Compound, Space group, Method, Result
Au3Cd, Pm-3m, r2SCAN meta-GGA, "RMS Fermi velocity vF,rms 13.17 10⁵ m/s; plasma energy along the a direction 8.56 eV; plasma frequency along the b axis 8.56 eV; ħω_p,c 8.56 eV"
Zr3SiN, Cmcm, r2SCAN meta-GGA, "RMS Fermi velocity vF,rms 3.95 10⁵ m/s; plasma energy along the a direction 4.37 eV; plasma frequency along the b axis 2.18 eV; ħω_p,c 2.77 eV"
rock-salt tantalum monocarbide, Fm-3m, r2SCAN meta-GGA, "RMS Fermi velocity vF,rms 10.10 10⁵ m/s"
Pt2Si (diplatinum silicide), I4/mmm, r2SCAN meta-GGA, "RMS Fermi velocity vF,rms 11.64 10⁵ m/s; plasma energy along the a direction 6.21 eV; plasma frequency along the b axis 6.21 eV; ħω_p,c 9.22 eV"
Ni2SbTe, P-6m2, r2SCAN meta-GGA, "RMS Fermi velocity vF,rms 5.75 10⁵ m/s; plasma energy along the a direction 5.54 eV; plasma frequency along the b axis 5.54 eV; ħω_p,c 5.15 eV"
Ti3Ge, I-4, r2SCAN meta-GGA, "RMS Fermi velocity vF,rms 1.32 10⁵ m/s; plasma energy along the a direction 1.20 eV; plasma frequency along the b axis 1.20 eV; ħω_p,c 1.91 eV"
Cu3Sc2, I4/mmm, r2SCAN meta-GGA, "RMS Fermi velocity vF,rms 4.65 10⁵ m/s; plasma energy along the a direction 4.76 eV; plasma frequency along the b axis 4.76 eV; ħω_p,c 4.11 eV"
SnRuMg2, P6_3/mmc, r2SCAN meta-GGA, "RMS Fermi velocity vF,rms 5.13 10⁵ m/s"
CuBaP, P6_3/mmc, r2SCAN meta-GGA, "RMS Fermi velocity vF,rms 4.14 10⁵ m/s; plasma energy along the a direction 1.60 eV; plasma frequency along the b axis 1.60 eV; ħω_p,c 1.00 eV"
Nb16Ba3O23, Cmmm, r2SCAN meta-GGA, "RMS Fermi velocity vF,rms 3.61 10⁵ m/s; plasma energy along the a direction 1.57 eV; plasma frequency along the b axis 1.29 eV; ħω_p,c 2.98 eV"
Pt2Zr4N, Fd-3m, r2SCAN meta-GGA, "RMS Fermi velocity vF,rms 2.10 10⁵ m/s; plasma energy along the a direction 1.03 eV; plasma frequency along the b axis 1.03 eV; ħω_p,c 1.03 eV"
PbPd2K, Pmmn, r2SCAN meta-GGA, "RMS Fermi velocity vF,rms 6.97 10⁵ m/s; plasma energy along the a direction 6.12 eV; plasma frequency along the b axis 3.93 eV; ħω_p,c 1.25 eV"